Simulation summary

Compound & Symmetry & Functional & Remark & Result \\
\hline
CoMn$_7$ intermetallic & Fm$\bar{3}$m & TM & - & density of electronic states g(E) within roughly 0.2 eV on either side of the Fermi level 1.315 states/eV per atom; spin polarisation of the electronic states near the Fermi level 28.44 %; largest atomic spin magnetic moment 0.455 μ_B \\
ScAlN$_2$ (scandium aluminum nitride) & P4/nmm & SOGGA & without LO-TO splitting & highest optical phonon frequency at Γ 769 1/cm \\
TiHfZr2 & Cmmm & PBEsol & - & density of electronic states g(E) within roughly 0.2 eV on either side of the Fermi level 1.544 states/eV per atom; mean Fermi speed 4.027 10⁵ m/s; G$_{VRH}$ 36.62 GPa; Hill-averaged Young's modulus 98.16 GPa; free-carrier plasma energy averaged over all directions 6.111 eV; ρ$_{0λ}$ averaged over transport directions 5.885 10⁻¹⁶ Ω m² \\
stannite ZnAg$_2$GeSe$_4$ & - & AM05 & doubtful: it includes the strain energy of another functional's geometry & heat of formation -0.27 eV per atom \\